First-principles data

At the vdW-DF-C09 level, PbCrF6 (R-3) shows an electronic DOS in a window of about ±0.2 eV centered on the Fermi energy of 0.849 states/eV per atom, a spin polarization around the Fermi energy of 100 % and a max. atomic spin moment m_s of 1.851 Bohr magnetons.
At the HSE06 level, CaInGe (P6_3/mmc, no. 194) shows an electronic DOS in a window of about ±0.2 eV centered on the Fermi energy of 0.304 states/eV per atom.
According to OFR2, RuIr5 (Cmmm, no. 65) has an electronic DOS in a window of about ±0.2 eV centered on the Fermi energy of 0.877 states/eV per atom.
At the LAK level, Ga2AlN2P (P3m1, no. 156) ((11-20) biaxial strain, ε = +1%) shows an electronic DOS in a window of about ±0.2 eV centered on the Fermi energy of 0.047 states/eV per atom.